Computed values

Crystal	Case	Theory	Remark	Initial-state O 1s binding-energy shift (relative to its element's mean in the defect-free film) [eV]	Initial-state O 1s binding-energy shift (relative to the same atom without the defect) [eV]
low-density a-InGaZnO$_4$ model with ρ = 4.75 g·cm⁻³	O atom (of a hydroxyl; neighbours Zn at 1.94 Å (which has 4 O), Zn at 2.13 Å (3 O), In at 2.17 Å (6 O); H at 0.972 Å; 0.97 Å from the defect) at interstitial H (charge -1; as a hydroxyl; nearest metals Zn at 2.4 Å, In at 2.5 Å, Zn at 2.5 Å, Zn at 2.9 Å and Ga at 3.1 Å)	r²SCAN	not checked against measurements; a learned potential made the glass; metals trap two of the electrons, and in HSE06 such forms are almost never as stable as charge +1; without the cell's charged background, about 0.2 eV higher per unit of positive charge; with the core hole its sign may differ	1.33	1.53